Computed values

[r²SCAN] amorphous InGaZnO4 of low density (5.53 g/cm³), In atom (with a share of the trapped electrons; neighbours O at 2.17, 2.20, 2.25, 2.31 and 2.39 Å; nearest metal In at 3.14 Å; 1.89 Å from the defect) at an O vacancy (charge 0; the missing O was bonded to 2 In and 1 Zn; nearest metals In at 1.6 Å, In at 1.9 Å, Zn at 3.4 Å, Zn at 3.4 Å and Zn at 3.5 Å) (remark: a learned potential made the glass): increase in s-electron count within the atomic sphere relative to the same atom without the defect = 0.05